Crystal & Space group & System & Functional & Result \\
\hline
Lu1 O2 Rb1 & No. 166 & gap: G0W0 & the Bethe-Salpeter equation (on r²SCAN's bands) & BSE binding energy of the lowest singlet exciton 0.668 eV; splitting between the lowest singlet and the lowest bright exciton 0.000 meV \\
elpasolite Cs2NaBiF6 & Fm-3m & - & the Bethe-Salpeter equation (on r²SCAN's bands) & BSE binding energy of the lowest singlet exciton 2.136 eV; splitting between the lowest singlet and the lowest bright exciton 0.000 meV; energy difference ΔE between the first non-dark singlet state and the lowest singlet state 0.000 meV; total oscillator strength f$_{tot}$ of the first bright exciton 3.93 per nm³; oscillator strength f of the lowest-energy bright exciton, maximized over light polarization 3.9 per nm³; E(S$_{1}$) − E(T$_{1}$) 1095.2 meV \\
Cl5 K3 Pd1 & No. 62 & - & the Bethe-Salpeter equation (on r²SCAN's bands) & BSE binding energy of the lowest singlet exciton 2.634 eV; energy difference ΔE between the first non-dark singlet state and the lowest singlet state 1810 meV; E(S$_{1}$) − E(T$_{1}$) 587.4 meV \\
Cl1 P1 S1 & No. 9 & - & the Bethe-Salpeter equation (on r²SCAN's bands) & BSE binding energy of the lowest singlet exciton 0.975 eV; splitting between the lowest singlet and the lowest bright exciton 19 meV; total oscillator strength f$_{tot}$ of the first bright exciton 0.20 per nm³; oscillator strength f of the lowest-energy bright exciton, maximized over light polarization 0.6 per nm³; E(S$_{1}$) − E(T$_{1}$) 561.0 meV \\
SnBr2 & Pnma & - & the Bethe-Salpeter equation (on r²SCAN's bands) & BSE binding energy of the lowest singlet exciton 0.346 eV; splitting between the lowest singlet and the lowest bright exciton 65 meV; total oscillator strength f$_{tot}$ of the first bright exciton 0.93 per nm³; oscillator strength f of the lowest-energy bright exciton, maximized over light polarization 2.8 per nm³; E(S$_{1}$) − E(T$_{1}$) 215.0 meV \\
Cs2 F1 H4 Hg1 K1 & No. 140 & - & the Bethe-Salpeter equation (on r²SCAN's bands) & BSE binding energy of the lowest singlet exciton 0.652 eV; splitting between the lowest singlet and the lowest bright exciton 0.000 meV; total oscillator strength f$_{tot}$ of the first bright exciton 1.03 per nm³; oscillator strength f of the lowest-energy bright exciton, maximized over light polarization 3.1 per nm³; E(S$_{1}$) − E(T$_{1}$) 618.5 meV \\
BaSnBrCl3 & P21/m & - & the Bethe-Salpeter equation (on r²SCAN's bands) & BSE binding energy of the lowest singlet exciton 0.495 eV; E(S$_{1}$) − E(T$_{1}$) 574.8 meV \\
antimonyl chloride (SbOCl) & No. 11 & - & the Bethe-Salpeter equation (on r²SCAN's bands) & BSE binding energy of the lowest singlet exciton 0.377 eV; splitting between the lowest singlet and the lowest bright exciton 0.000 meV; total oscillator strength f$_{tot}$ of the first bright exciton 1.98 per nm³; oscillator strength f of the lowest-energy bright exciton, maximized over light polarization 6.0 per nm³ \\
Br1 Ca1 H2 N1 & No. 74 & - & the Bethe-Salpeter equation (on r²SCAN's bands) & BSE binding energy of the lowest singlet exciton 0.663 eV; splitting between the lowest singlet and the lowest bright exciton 0.000 meV; total oscillator strength f$_{tot}$ of the first bright exciton 0.85 per nm³; oscillator strength f of the lowest-energy bright exciton, maximized over light polarization 2.5 per nm³ \\
O2 P1 Rb3 S2 & No. 62 & gap: G0W0 & the Bethe-Salpeter equation (on r²SCAN's bands) & BSE binding energy of the lowest singlet exciton 1.242 eV; splitting between the lowest singlet and the lowest bright exciton 4 meV; energy difference ΔE between the first non-dark singlet state and the lowest singlet state 4 meV; total oscillator strength f$_{tot}$ of the first bright exciton 0.23 per nm³; oscillator strength f of the lowest-energy bright exciton, maximized over light polarization 0.7 per nm³; E(S$_{1}$) − E(T$_{1}$) 512.4 meV \\
Ga2ZrCl6 & R-3 & - & the Bethe-Salpeter equation (on r²SCAN's bands) & BSE binding energy of the lowest singlet exciton 0.835 eV; splitting between the lowest singlet and the lowest bright exciton 0.000 meV; total oscillator strength f$_{tot}$ of the first bright exciton 1.76 per nm³; E(S$_{1}$) − E(T$_{1}$) 154.7 meV \\
yttrium oxysulphide (Y$_{2}$O$_{2}$S) & No. 194 & - & the Bethe-Salpeter equation (on r²SCAN's bands) & BSE binding energy of the lowest singlet exciton 0.310 eV; splitting between the lowest singlet and the lowest bright exciton 47 meV; total oscillator strength f$_{tot}$ of the first bright exciton 0.29 per nm³; oscillator strength f of the lowest-energy bright exciton, maximized over light polarization 0.4 per nm³; E(S$_{1}$) − E(T$_{1}$) 33.9 meV \\
CsAsO2 & Ama2 & gap: G0W0 & the Bethe-Salpeter equation (on r²SCAN's bands) & BSE binding energy of the lowest singlet exciton 1.799 eV; splitting between the lowest singlet and the lowest bright exciton 0.000 meV; total oscillator strength f$_{tot}$ of the first bright exciton 1.43 per nm³; oscillator strength f of the lowest-energy bright exciton, maximized over light polarization 4.3 per nm³; E(S$_{1}$) − E(T$_{1}$) 644.6 meV \\
anti-K2NiF4-type K$_{4}$OBr$_{2}$ & - & - & the Bethe-Salpeter equation (on r²SCAN's bands) & BSE binding energy of the lowest singlet exciton 0.684 eV; splitting between the lowest singlet and the lowest bright exciton 414 meV; total oscillator strength f$_{tot}$ of the first bright exciton 0.14 per nm³; E(S$_{1}$) − E(T$_{1}$) 20.5 meV \\
Br1 F1 Ge1 & No. 14 & gap: HSE06 & the Bethe-Salpeter equation (on r²SCAN's bands) & BSE binding energy of the lowest singlet exciton 0.428 eV; splitting between the lowest singlet and the lowest bright exciton 0.000 meV; total oscillator strength f$_{tot}$ of the first bright exciton 3.31 per nm³; oscillator strength f of the lowest-energy bright exciton, maximized over light polarization 9.9 per nm³; E(S$_{1}$) − E(T$_{1}$) 706.1 meV \\
LiGeBr3 & R3c & gap: HSE06 & the Bethe-Salpeter equation (on r²SCAN's bands) & BSE binding energy of the lowest singlet exciton 0.645 eV; splitting between the lowest singlet and the lowest bright exciton 0.000 meV; total oscillator strength f$_{tot}$ of the first bright exciton 2.59 per nm³; oscillator strength f of the lowest-energy bright exciton, maximized over light polarization 3.9 per nm³; E(S$_{1}$) − E(T$_{1}$) 657.0 meV \\